uncovered (0001) face of cobalt, surface Co atom (bonded to 9 Co, and to Mo of the adsorbate; 0.1 Å below the adsorbate-free surface's top heavy atom) beside the adsorbed product of the step MoO2Cl* → MoO2* + Cl* (earlier: MoO2Cl2 dissociates at its bond to Cl), surface coverage 1.19 nm⁻² by r²SCAN ΔSCF on r²SCAN+rVV10 geometries (remark: its lab check passed, but had no case like this; the product may have lower forms; about the mean of a spin-split line) → XPS chemical shift of Co 2p3/2 from the substrate component 0.16 eV, initial-state contribution to the Co 2p3/2 core-level shift relative to the substrate peak 0.03 eV, final-state relaxation term in BE(Co 2p3/2) − BE(substrate Co 2p3/2) 0.13 eV
clean CoSi₂(111) surface with Si–Co–Si trilayer termination, surface Co atom (bonded to 7 Si, and to Cl of the adsorbate; 0.5 Å below the adsorbate-free surface's top heavy atom) beside reacted Si2Cl6 (split into Cl5Si2 (on Co) and Cl (on Co and Si)), surface coverage 0.91 nm⁻² by PBEsol ΔSCF on r²SCAN+rVV10 geometries (remark: its lab check passed, but had no case like this; other products may be lower) → XPS chemical shift of Co 2p3/2 from the substrate component -0.28 eV